* orthorhombic perovskite GaHoO₃: r²SCAN ω_max 680 cm-1, mean phonon frequency 341 cm-1, Debye characteristic temperature from the first moment of the phonon spectrum 655 K, widest phononic band gap 30 cm-1, zero-point energy (ZPE) 63.5 meV per atom, specific isochoric heat capacity cv at T = 298 K 0.345 kJ/(kg K)
* lithium platinate (Li₂PtO₃) (space group C2/m), conduction electrons: HSE06 + spin-orbit coupling Seebeck coefficient S at room temperature and doping concentration 1e+18 cm⁻³ -601 uV/K, Seebeck coefficient S at room temperature and doping concentration 1e+19 cm⁻³ -403 uV/K, Seebeck coefficient S at room temperature and doping concentration 1e+20 cm⁻³ -212 uV/K, Seebeck coefficient S at room temperature and doping concentration 1e+21 cm⁻³ -74 uV/K